First-principles data

compound	case	method	remark	log10 of the W(110)/Si3N4 uptake rate ratio at 250 °C	log10 of the W(110)/Si3N4 uptake rate ratio at 350 °C
bare W(110) versus amorphous Si3N4 with 4.3 NH2 and 4.3 NH per nm²	initial uptake of Hf(NO3)4 with no inhibitor, precursor at 10 Pa	transition-state theory on rev-vdW-DF2//r2SCAN+rVV10 (no better than guessing on published processes)	this method missed its lab check on sticking probabilities; first steps on ideal surfaces, not a film's selectivity; one patch of a glass that a learned potential made; the slab has a lower form; this approach missed its lab check on selectivity; uptake on Si3N4 may be too high; uptake on W(110) may be too high	2.7	3.4